Simulation summary

α-aluminum(III) oxide (R-3c), aluminum-site iron, charge -2, spin 3/2, about C3 symmetry, nucleus: Al with 6 O at 1.80 to 2.09 Å, 2.76 Å from the atom with the most spin, mean of 3 alike by PBEsol on HSE06 geometries -> quadrupole coupling constant C_Q(²⁷Al) -3.05 MHz, site spin magnetisation (Voronoi-cell integration) 0.000 electrons
wurtzite AlN (P63mc), Cl on N's site, charge -1, spin 1/2, about Cs symmetry, nucleus: Al with 4 N at 1.92 to 2.03 Å, 2.69 Å from the atom with the most spin by r²SCAN on HSE06 geometries (remark: the sign means little, as η is near 1) -> quadrupole coupling constant C_Q(²⁷Al) -1.82 MHz